First-principles data

According to EAM (force field), MgNi2Cu3 (space group P6/mmm) has a shear modulus (Hill average) of 45.75 GPa, a Young's modulus (Hill average) of 123.2 GPa, an elastic constant C11 of 196.1 GPa, an elastic constant C12 of 99.69 GPa, an elastic constant C13 of 100.7 GPa and an elastic constant C33 of 208.9 GPa.
According to PET-OMAD-S (machine-learned potential), Zr4AuGe (space group I422, No. 97) has a volume of 20.0 Å³ per atom.
At the PBEsol level, LaInO3 (space group Imma) shows a lowest optical phonon at the zone centre (negative if imaginary) of -67.69 cm⁻¹.
According to AM05, LiLa2RuO6 (space group P21/c) (remark: not the ground state; doubtful: it includes the strain energy of another functional's geometry) has a formation energy of -2.41 eV per atom.
According to MACE-MPA-0 (machine-learned potential), Na2CdI4 (space group Cmmm, No. 65) has a volume of 38.5 Å³ per atom.
At the r2SCAN level, BeHg3TeS3 (space group R3m, No. 160) shows a volume of 24.8 Å³ per atom.
At the BEEF-vdW level, GaBiO4 (space group Cmmm) (+6.75% shear strain between [100] and [001]) (remark: without LO-TO splitting) shows a highest zone-center phonon frequency of 644 cm⁻¹.
According to r²SCAN+D3(BJ), Ti2PtS4Se2 (space group P3m1, No. 156) (using the Hf2PtS4Se2 cell parameters) (remark: without LO-TO splitting) has a highest zone-center phonon frequency of 330 cm⁻¹.
At the SevenNet-0 (machine-learned potential) level, Zr4InC2Se (space group P-6m2, No. 187) shows an elastic constant C44 of 48.54 GPa, a Poisson's ratio (Hill average) of 0.322, a longitudinal speed of sound in a polycrystal of 5.309 km/s, a transverse speed of sound in a polycrystal of 2.723 km/s and an elastic Debye temperature of 348.7 K.
At the r²SCAN+D3(BJ) level, BaZnAg2Ga (space group I4mm, No. 107) shows a formation energy of -0.24 eV per atom.
At the PBEsol level, HfNb3Se6 (space group R-3, No. 148) shows a mean electron effective mass of 0.80 electron masses.
At the r2SCAN level, InAl3N4 (space group Pm, No. 6) ((010)-plane biaxial strain: +1%) shows an energy relative to the unstrained cell of 2.737 meV/atom and a mean in-plane stress, positive in tension of 3.885 GPa.